At the r2SCAN on HSE06 geometries level, interstitial H next to interstitial H in monoclinic ZrO2 in P21/c (charge -1, spin 1/2, about C1 symmetry, nucleus: Zr with 7 O at 2.04 to 2.31 Å, 4.01 Å from the atom with the most spin) (remark: not checked against measurements; this charge is never the stable one) shows a ⁹¹Zr quadrupole coupling constant C_Q of -26.8 MHz.